Simulation summary

When Zn9Au3Y2 (Cmcm) is calculated with r²SCAN, the average atomic basin volume of yttrium from Bader analysis is 16.0 Å³, the average atomic basin volume of gold from Bader analysis is 23.7 Å³ and the average atomic basin volume of zinc from Bader analysis is 14.8 Å³.